amorphous HfO2 with 6.7 F per nm², intact adsorbed ZrCl4, coverage 0.84 per nm²; r2SCAN on r2SCAN+rVV10 geometries (remark: one small patch, and a learned potential made the glass; the surface is metastable, as it has a lower form; a bond of the surface opens); adsorbate-induced VL shift vs. the surface before adsorption 0.37 eV
amorphous InGaZnO4 of low density (5.53 g/cm³), Ga atom (bonded to 5 O; 2.34 Å from the defect) at interstitial H (charge +1; as a hydroxyl; nearest metals Ga at 2.3 Å, Zn at 2.4 Å, Zn at 2.5 Å, Zn at 2.5 Å and Ga at 2.9 Å); DFT (r2SCAN) (remark: not checked against measurements; a learned potential made the glass; without the cell's charged background, about 0.2 eV higher per unit of positive charge; with the core hole its sign may differ); initial-state ΔBE(Ga 1s) vs. the Ga mean in the defect-free film 0.00 eV; defect-induced initial-state shift in the Ga 1s binding energy of the same atom 0.36 eV